Simulation summary

an isolated pair of neutral Pd and In atoms, lowest electronic state found, relative to the separate atoms by scalar-relativistic Hartree-Fock (remark: not checked against measurements) → interaction potential at an internuclear distance of 0.35 Å 8726.4 eV, interaction potential at an internuclear distance of 0.4 Å 6009.1 eV, interaction potential at an internuclear distance of 0.45 Å 4333.8 eV, interaction potential at an internuclear distance of 0.5 Å 3221.9 eV, interaction potential at an internuclear distance of 0.6 Å 1843.5 eV, interaction potential at an internuclear distance of 0.7 Å 1054.1 eV
H-terminated Si(100)-(2×1) (one H per dimer atom), band of the Si-H stretch of SiH bonded to three Si (one mode per cell) at the reacting site before the step Si-H* + Hf(NEtMe)4 → Si-NEtMe* + HfH(NEtMe)3, in-plane cell area of 1.2 nm² by rev-vdW-DF2 → harmonic frequency 2081 cm-1
aqueous-phase reaction between HF and SiHF3 forming SiF4 and H2, 1 M undissociated species in pure water, implicit solvent only by ωB97M-V/SMD//B3LYP-D4 (remark: checked against only a few measurements; the continuum hydrates HF too weakly) → Gibbs free energy change for the reaction at 25 °C -96.7 kJ mol⁻¹, electronic reaction energy ΔE -92.7 kJ mol⁻¹
4-layer stack of H-MoTe2 in AbA BcB CbC BcB stacking, stacking listed bottom to top, anions in uppercase by rev-vdW-DF2 (remark: not checked against measurements) → vertical distance between the adjacent surface atomic planes of layers 1 and 2, counted from the bottom 3.442 Å, vertical distance between the adjacent surface atomic planes of layers 2 and 3, counted from the bottom 3.407 Å, vertical distance between the adjacent surface atomic planes of layers 3 and 4, counted from the bottom 3.404 Å
TiSi2 (Fddd), O migration by the interstitial mechanism, with a the shortest axis and c the longest, in the fastest direction, along [100], under 1 bar each of H2O and H2, as if the solution stayed dilute and no compound formed by r²SCAN + harmonic transition-state theory (remark: not checked against measurements; reaching this path from the most stable site may cost more) → log10 permeability in atoms/(m·s) at 100 °C -3.7, log10 permeability in atoms/(m·s) at 400 °C 7.0, log10 permeability in atoms/(m·s) at 800 °C 12.1
missing O atom near the interface of amorphous HfO2 with amorphous InGaZn4O7, 1.0 Å deep in the a-HfO2 layer measured from interface 1, bonded to 2 Hf and 1 Zn by HSE06 (remark: one site in one model; one charge is only metastable; the defect moves or rebonds away from this site; not converged with the cell's size; a lower structure may be missing; this method missed its lab check) → +2/0 CTL referenced to the VBM of amorphous InGaZn4O7 3.93 eV, energy from the +2/0 transition level up to the amorphous InGaZn4O7 CBM -1.46 eV, +2/0 CTL referenced to the VBM of amorphous HfO2 3.66 eV, energy from the +2/0 transition level up to the amorphous HfO2 CBM 1.89 eV
the reaction CH3CH2C* → CH3CHC* + H* on Ni/Si-terminated NiSi(010) (axes b < a < c) by rev-vdW-DF2 → transition-state C–H bond length for the bond being broken 1.52 Å, magnitude of the imaginary frequency at the transition state in the rigid-slab approximation 860 cm-1, net Bader charge on the adsorbate in the activated complex -1.43 e, ΔZPE‡ (forward) -0.16 eV
HfZrO4 (Pc), C on O's site next to Si on Hf's site, an ordered alloy, in its lowest form at each charge by HSE06 (remark: the supercell may bias an open shell's anisotropy; not checked against measurements) → variation in defect formation energy with Fermi level at the top of the valence band, charge state +1, isotropic volume change of +1.5% -93 meV, change in defect formation energy at -1% strain under uniaxial stress along [100], charge state +1, Fermi level at the VBM 14 meV, change in defect formation energy at +1% strain under uniaxial stress along [100], charge state +1, Fermi level at the VBM -24 meV